1. Zn<sub>3</sub>PtLa (001) (space group #63), terminated by a half layer of Zn over LaPtZn: r²SCAN work function φ 4.00 eV
2. Ba3Ta4O12 (space group Im-3m), (310) surface, ending in O (out of 4 O) over BaTa2O2: r²SCAN work function φ 2.30 eV
3. Sr4Ti4O11 (space group Amm2), (100) surface, ending in Sr2O over O: r²SCAN work function φ 2.60 eV
4. CuRh<sub>2</sub>Ge (111) (space group #225), terminated by a half layer of Cu over Rh: r²SCAN work function φ 4.55 eV
5. orthorhombic RuB<sub>2</sub> (010), terminated by Ru over B: r²SCAN work function φ 4.32 eV
6. La<sub>8</sub>GeAs<sub>3</sub>Se<sub>4</sub> (10-11) (space group #166), terminated by a half layer of La over As<sub>2</sub>Se<sub>2</sub>, 4 La and GeAsSe<sub>2</sub>: r2SCAN+rVV10 work function φ 2.43 eV
7. CuTi<sub>2</sub> (101) (space group #139), terminated by Cu over Ti: r²SCAN work function φ 4.16 eV
8. ThCr2Si2-type Ir<sub>2</sub>LaSi<sub>2</sub> (001), terminated by a half layer of La over Si: r²SCAN work function φ 2.28 eV